Within rev-vdW-DF2, an adlayer of NH on Rh(211) (1.07 nm² cell) is found to have an eΦ at an adsorbate coverage of 7.5 per nm² of 3.67 eV, an average QTAIM (Bader) charge per adsorbate at 7.5 nm⁻² of -0.57 e, an eΦ at an adsorbate coverage of 9.4 per nm² of 3.76 eV, an average QTAIM (Bader) charge per adsorbate at 9.4 nm⁻² of -0.53 e, an eΦ at an adsorbate coverage of 11.2 per nm² of 3.72 eV and an average QTAIM (Bader) charge per adsorbate at 11.2 nm⁻² of -0.54 e.
Within RPBE//rev-vdW-DF2, the reaction SiHOC(CH3)(CHC(CH3)(O))* → acac* + SiH* on Ni/Si-terminated NiSi(010) (axes b < a < c) (acac: acetylacetonate) is found to have an intrinsic activation energy of the surface step, from the adsorbed reactant of 0.07 eV.
Within HSE06 on r²SCAN geometries, an O atom (bonded to 2 In and 1 Zn; 2.69 Å from the defect) at interstitial H (charge -1; as H on metal; nearest metals In at 1.8 Å, Zn at 2.0 Å, Zn at 2.4 Å, Zn at 2.5 Å and In at 3.2 Å) in InGaZnO₄ in a low-density amorphous state at 5.24 g/cm³ (remark: such values missed their lab check; a learned potential made the glass; usually not the lowest form at this charge) is found to have a C_Q (e²qQ/h) of ¹⁷O of 5.47 MHz.
gaseous AlMe(NH2)2 (name: diamido(methyl)aluminium) was studied in ωB97M-V//ωB97X-D3(BJ), where its N 2p character of the vertically ionized orbital equals 99 % and its rms radius of the orbital vacated by ionization without geometry relaxation equals 1.9 Å.
Within HSE06-D3(BJ)//r²SCAN+rVV10, H2 adsorbed on amorphous Si3N4 with 4.3 NH2 and 4.3 NH per nm², carrying the product of Ru(chd)(CO)3 → Ru(chd)(CO)2* + CO (1.16 nm² cell) (remark: not checked against measurements; one patch of a glass that a learned potential made; the slab has a lower form) is found to have an adsorption energy of the intact molecule, negative when bound of -0.19 eV.
Within HSE06, F on O's site in amorphous In-Zn oxide (In:Zn = 2:1) (at an O site originally bonded to In at 2.13 Å, In at 2.17 Å, In at 2.18 Å, In at 2.24 Å) (remark: a learned potential made the glass; not checked against measurements; one site in one model) is found to have a V_O filling energy per ½F₂ (charge +2 vacant, +1 occupied, εF at the CBM, negative if energy is released) of -3.26 eV.
Within PBE0-D3(BJ)//ωB97X-D3(BJ), dissociative electron ionisation of an isolated CuI molecule (products: Cu, I⁺, 2 e⁻) (remark: not checked against measurements; includes a large, rough spin-orbit shift) is found to have a thermochemical reaction threshold ΔE(0 K) of 13.11 eV.
C at the (10-12)[1-210] symmetric tilt grain boundary in hcp Ru (one solute atom per 0.69 nm²) was studied in r2SCAN (remark: this method missed its lab check), where its lowest segregation energy, referenced to an interstitial site in bulk Ru (negative values favour segregation) equals -0.82 eV.